Within DFT-LDA, V4WSn [Cmmm] (remark: doubtful: it includes the strain energy of another functional's geometry) is found to have a formation enthalpy of 0.13 eV atom⁻¹.
Within PBEsol+D3(BJ), a (001) slab of Na₂AgCl₃ [No. 71] (d_slab = 11.7 Å) (remark: doubtful: it includes the strain energy of another functional's geometry) is found to have an E_surf of 0.57 J m⁻².
Within r²SCAN, a neutral native Cd interstitial in Cd₅ZnS₂Te₄ [No. 156] (48-atom simulation cell, with respect to the elemental phases) is found to have a defect formation enthalpy ΔHf of 1.94 eV.
Within r²SCAN, BiSbSi₂O₇ [No. 5] is found to have a formation enthalpy of -2.25 eV atom⁻¹.
A Cu dopant on a Mg site (site 2 of 2) in Mg₂CdZn₃Te₆ [No. 1] (1/4 substitution) was studied in HSE (remark: doubtful: it includes the strain energy of another functional's geometry), where its substitution energy E_sub equals 2.43 eV.
Within DFT-LDA, Ti2VSi2Ge [Cmmm] (remark: doubtful: it includes the strain energy of another functional's geometry) is found to have a formation enthalpy of -0.46 eV atom⁻¹.
A (110) slab of rock salt radium oxide (d_slab = 10.0 Å) was studied in N12-SX (remark: doubtful: it includes the strain energy of another functional's geometry), where its E_surf equals 0.76 J m⁻².
An In dopant on a Si site in Ba₂Pt₅Si [No. 107] (1/4 substitution) was studied in r²SCAN, where its lattice constant a equals 5.944 Å, its c-axis lattice parameter equals 10.60 Å, its avg. dopant–NN distance (5 neighbors) equals 2.720 Å and its change in average atomic volume equals 2.845 %.